| Formula | System | Method | Shortest nonbonded distance from O of the adsorbed species to Si of the substrate surface [Å] | Largest C-O bond length change, adsorbed minus free molecule [Å] | Largest C-H bond length change, adsorbed minus free molecule [Å] | Largest O-H bond length change, adsorbed minus free molecule [Å] |
|---|---|---|---|---|---|---|
| MeOH adsorbed on α-cristobalite SiO2(101) with 4.9 F per nm² | associative (non-dissociative) adsorption at 0.61 nm⁻² | r2SCAN+rVV10 | 3.11 | 0.008 | -0.002 | 0.002 |